Computed values

Ba3SiO [P63/m] by HSEsol -> average volume per atom 29.7 Å3/atom